Simulation summary

At the harmonic transition-state theory on r²SCAN+rVV10//rev-vdW-DF2 level, the surface reaction Rh(cyclo[CCHCHCHCH])(CO)2(ads) → Rh(CO)2(ads) + cyclo[CCHCHCHCH](ads) on RhAl(110) with Al/Rh termination (remark: the same calculation in rev-vdW-DF2 missed its lab check on barriers; the barrier may be too low, as DFT didn't follow the whole path) shows a 200 °C forward rate constant, log10(k/s⁻¹) of -1.4, a 300 °C forward rate constant, log10(k/s⁻¹) of 1.3, a 400 °C forward rate constant, log10(k/s⁻¹) of 3.2 and a base-10 logarithm of the per-site reverse rate constant in s⁻¹ at 300 °C and unit coverages of 3.4. According to RPBE//r²SCAN+rVV10, the reaction Te (adatom) + Si (top layer) → Te (top layer) + Si (adatom) (an adatom's exchange into the top layer) on clean Si(001)-2×1, strained by +1.5% in its plane (2.44 nm² cell) (remark: not checked against measurements; a bare dimer is flat rather than buckled in some state; a lower path may exist; a structure isn't fully relaxed; on this stretched face a flat dimer may be lower) has an activation barrier of 2.28 eV and an activation energy for the back reaction of 1.40 eV. At the rev-vdW-DF2 level, the decomposition of adsorbed TaNBr2 to adsorbed TaNBr and adsorbed Br on the nitrogen-terminated (10-11) face of ε-TaN (remark: this method puts whole depositions too far uphill) shows a reaction energy relative to isolated adsorbed species, without coadsorbate interactions of -0.16 eV. At the ωB97M-V/SMD//B3LYP-D4 level, the aqueous cleavage of the Si-Si bond of SiH-Si under the dimer of a nine-atom cage cut from Si(100) and capped with H (a cluster model of silicon) by F⁻ (3 additional explicit water molecules, 1 M etchant, direct pathway without adduct formation) (remark: this method missed its lab check) shows a ΔG_RC relative to isolated reactants (T = 25 °C) of 31.3 kJ mol⁻¹, a Gibbs free energy change from the isolated reactants to the first transition state, where the silicon–fluorine bond forms and the silicon–silicon bond breaks, at 25 °C of 97.2 kJ mol⁻¹, a ΔG of the intermediate vs. separated reactants (bond broken, new group bound to the center, 25 °C) of 81.0 kJ mol⁻¹, a ΔG(separated reactants → TS2) at 25 °C (H transfer) of 118.3 kJ mol⁻¹ and a ΔG of the product complex vs. separated reactants (25 °C) of -22.5 kJ mol⁻¹. At the RPBE//r²SCAN+rVV10 level, the etch step (*N)2(*NH)Si(NH2) + HF(g) → (*N)2SiF(NH2)···*NH2 (HF adding across the Si-N back bond (to *NH), with a neighbouring group of the surface as the proton's relay) on a-Si3N4 surface at coverages of 4.3 nm⁻² for NH2 and 4.3 nm⁻² for NH (at the Si that starts bonded to N at 1.71, N at 1.71, N at 1.81 and N at 1.85 Å, 1.16 nm² cell) (remark: r2SCAN+rVV10 missed its lab check on barriers; a higher saddle may lie on the way; its edge-sharing tetrahedra may be unusually reactive; one patch of a glass that a learned potential made; one site of one small amorphous model; other bonds change too; the saddle covers only a later part of the step; the saddle covers only part of the step; the surface is metastable, as it has a lower form) shows an energy barrier for the reverse reaction of 3.70 eV. According to RPBE, an interstitial B solute at the [001] Σ5 (210) symmetric tilt grain boundary in L1₂-structured Al3Sc (1 solute atom per 1.12 nm²) (remark: not checked against measurements) has a Rice-Wang ΔW_sep per solute, most favorable free-surface site on either side of the fracture (< 0 embrittling) of -0.18 eV. According to ωB97X-D3(BJ), gaseous AlH2⁺ (singlet, cation of: aluminium dihydride) has a Hirshfeld charge q(Al) of 1.08 e and a per-atom H Hirshfeld charge of -0.04 e. At the transition-state theory with Eckart tunneling on PBE0-D3(BJ)//ωB97X-D3(BJ) level, the gas-phase abstraction Pt(MeCp)(CH3)3 + NH2 → Pt(MeCp)(CH2)(CH3)2 + NH3 (remark: not checked against measurements) shows a log₁₀ of the rate coefficient in cm³ molecule⁻¹ s⁻¹ at 100 °C in the high-pressure limit of -14.6, a log₁₀ of the rate coefficient in cm³ molecule⁻¹ s⁻¹ at 200 °C in the high-pressure limit of -14.4, a log₁₀ of the rate coefficient in cm³ molecule⁻¹ s⁻¹ at 300 °C in the high-pressure limit of -14.3 and a log₁₀ of the rate coefficient in cm³ molecule⁻¹ s⁻¹ at 400 °C in the high-pressure limit of -14.1. According to DLPNO-CCSD(T)/CBS//B3LYP-D4 plus ωB97M-V/SMD solvation, aqueous-phase scission of the silicon–oxygen bond in Si(OH)3-OSiH3 (a molecular model for SiO2) by H3PO4 (3 extra explicit H2O, [etchant] = 1 M, associative pathway) (remark: this method missed its lab check; in ωB97M-V/SMD it lies below a neighboring minimum, so is no barrier from that side) has a ΔG(separated reactants → TS2) at 25 °C (H transfer) of 77.3 kJ mol⁻¹ and a ΔG‡ for Si-O bond cleavage via TS3 measured from the separated reactants at 25 °C of 74.8 kJ mol⁻¹. According to r²SCAN+rVV10 on rev-vdW-DF2 geometries, an ordered monolayer of the phosphonic acid C12H27O3P (R-PO(OH)2 → RPO3H* + ½ H2, R = dodecyl) on bare Rh(111) substrate (Γ = 4.02 molecules nm⁻², 1/cell) (remark: not checked against measurements) has an energy change per molecule on reaction of the gas with the uncoated surface (negative if energy is released) of -2.70 eV and a substrate workfunction (WF) before SAM deposition of 5.25 eV. According to PBEsol + Boltzmann transport with a constant mean free path, NiWP2 in P6_3/mmc, hexagonal (after r2SCAN structural relaxation) (remark: the same calculation in r2SCAN missed its lab check) has an ordinary R_H (B ∥ a, B → 0, 295 K) of 0.423 ×10⁻¹⁰ m³/C, a low-field ordinary R_H (295 K, H ∥ c) of -9.17 ×10⁻¹⁰ m³/C and an orientationally averaged weak-field ordinary Hall coefficient at 295 K of -2.77 ×10⁻¹⁰ m³/C. According to optB88-vdW//rev-vdW-DF2, the reaction Ir(CH2CHCH2)3* → Ir(CH2CHCH2)2* + CH2CHCH2* on Si-terminated IrSi(011) (axes b < a < c) (remark: this method puts whole depositions too far uphill) has a reaction energy relative to isolated adsorbed species, without coadsorbate interactions of -1.50 eV.